Within r2SCAN+U+rVV10, MnRbBr$_{2}$Cl (#166) is found to have an electrons per atom (filled shells, Rb 4p) of 6.0, a band centre from the valence band top (filled shells, Rb 4p) of -9.92 eV, an electrons per atom (filled shells, Mn 3d) of 5.2, a band centre from the valence band top (filled shells, Mn 3d) of -3.23 eV, an electrons per atom (filled shells, Br 4p) of 5.6 and a band centre from the valence band top (filled shells, Br 4p) of -1.97 eV.
Within r2SCAN+U, Cr$_{2}$FeBi$_{3}$O$_{12}$ (#15) is found to have an electrons per atom (filled shells, Cr 3d) of 3.9, a band centre from the valence band top (filled shells, Cr 3d) of -4.21 eV, an electrons per atom (filled shells, O 2p) of 4.8 and a band centre from the valence band top (filled shells, O 2p) of -2.65 eV.
Within r2SCAN, In$_{2}$Zn$_{9}$Ba$_{3}$ (#71) is found to have an electrons per atom (filled shells, Ba 5p) of 6.0, a band centre from the Fermi level (filled shells, Ba 5p) of -13.65 eV, an electrons per atom (filled shells, Zn 3d) of 10, a band centre from the Fermi level (filled shells, Zn 3d) of -7.41 eV, an electrons per atom (filled shells, In 5s) of 1.6 and a band centre from the Fermi level (filled shells, In 5s) of -5.48 eV.
pyrite CuTe$_{2}$ was studied in r2SCAN, where its electrons per atom (filled shells, Cu 3d) equals 9.7, its band centre from the Fermi level (filled shells, Cu 3d) equals -2.88 eV, its electrons per atom (filled shells, Te 5s) equals 1.9, its band centre from the Fermi level (filled shells, Te 5s) equals -11.59 eV, its electrons per atom (filled shells, Te 5p) equals 4.3 and its band centre from the Fermi level (filled shells, Te 5p) equals -3.33 eV.
Within r2SCAN, Al$_{16}$Co$_{7}$Zr$_{6}$ (#225) is found to have an electrons per atom (filled shells, Zr 4d) of 3.2, a band centre from the Fermi level (filled shells, Zr 4d) of -2.00 eV, an electrons per atom (filled shells, Co 3d) of 8.0, a band centre from the Fermi level (filled shells, Co 3d) of -1.94 eV, an electrons per atom (filled shells, Al 3p) of 2.3 and a band centre from the Fermi level (filled shells, Al 3p) of -3.67 eV.
CrCaBa$_{2}$O$_{6}$ (#225) was studied in r2SCAN, where its electrons per atom (filled shells, Ba 5p) equals 5.9, its band centre from the valence band top (filled shells, Ba 5p) equals -10.74 eV, its electrons per atom (filled shells, Cr 3d) equals 3.9, its band centre from the valence band top (filled shells, Cr 3d) equals -3.98 eV, its electrons per atom (filled shells, O 2p) equals 5.0 and its band centre from the valence band top (filled shells, O 2p) equals -1.95 eV.
BaTi2O5 (C2) was studied in r2SCAN, where its electrons per atom (filled shells, Ba 5p) equals 5.9, its band centre from the valence band top (filled shells, Ba 5p) equals -10.25 eV, its electrons per atom (filled shells, Ti 3d) equals 2.0, its band centre from the valence band top (filled shells, Ti 3d) equals -3.09 eV, its electrons per atom (filled shells, O 2p) equals 5.0 and its band centre from the valence band top (filled shells, O 2p) equals -2.29 eV.
Within r2SCAN, Cs$_{2}$HgC$_{2}$O$_{6}$ (#12) is found to have an electrons per atom (filled shells, O 2p) of 4.8 and a band centre from the valence band top (filled shells, O 2p) of -3.56 eV.
Within r2SCAN, BaIr2Si2 (P21/c) is found to have an electrons per atom (filled shells, Ba 5p) of 6.0, a band centre from the Fermi level (filled shells, Ba 5p) of -13.42 eV, an electrons per atom (filled shells, Ir 5d) of 8.2, a band centre from the Fermi level (filled shells, Ir 5d) of -3.26 eV, an electrons per atom (filled shells, Si 3p) of 2.9 and a band centre from the Fermi level (filled shells, Si 3p) of -3.86 eV.
Within r2SCAN, SrLa4Pd4 (I4/m) is found to have an electrons per atom (filled shells, La 5d) of 2.0, a band centre from the Fermi level (filled shells, La 5d) of -2.12 eV, an electrons per atom (filled shells, La 4f) of 0.2, a band centre from the Fermi level (filled shells, La 4f) of -2.45 eV, an electrons per atom (filled shells, Pd 4d) of 9.3 and a band centre from the Fermi level (filled shells, Pd 4d) of -3.61 eV.
Within r2SCAN+U, NpAcLiO$_{5}$ (#15) is found to have an electrons per atom (filled shells, Np 5f) of 3.5, a band centre from the valence band top (filled shells, Np 5f) of -1.38 eV, an electrons per atom (filled shells, O 2p) of 4.6 and a band centre from the valence band top (filled shells, O 2p) of -2.08 eV.
Within r2SCAN, ordered Ba$_{0.25}$Ca$_{0.75}$ (#47) is found to have an electrons per atom (filled shells, Ba 5p) of 6.0 and a band centre from the Fermi level (filled shells, Ba 5p) of -14.49 eV.
Within r2SCAN, TiV6Mo2 (C2/m) is found to have an electrons per atom (filled shells, Ti 3d) of 2.9, a band centre from the Fermi level (filled shells, Ti 3d) of -1.48 eV, an electrons per atom (filled shells, V 3d) of 3.9, a band centre from the Fermi level (filled shells, V 3d) of -1.44 eV, an electrons per atom (filled shells, Mo 4d) of 5.5 and a band centre from the Fermi level (filled shells, Mo 4d) of -2.15 eV.
Within r2SCAN, LaPb$_{2}$F$_{11}$ (#72) is found to have an electrons per atom (filled shells, La 4f) of 0.2, a band centre from the valence band top (filled shells, La 4f) of -1.46 eV, an electrons per atom (filled shells, F 2p) of 5.5 and a band centre from the valence band top (filled shells, F 2p) of -1.38 eV.
Zn4Al3 (P-1) was studied in r2SCAN, where its electrons per atom (filled shells, Zn 3d) equals 9.9, its band centre from the Fermi level (filled shells, Zn 3d) equals -7.97 eV, its electrons per atom (filled shells, Al 3p) equals 2.8 and its band centre from the Fermi level (filled shells, Al 3p) equals -4.43 eV.
Within r2SCAN, Mg$_{12}$Pr (#139) is found to have an electrons per atom (filled shells, Pr 5d) of 3.1 and a band centre from the Fermi level (filled shells, Pr 5d) of -1.16 eV.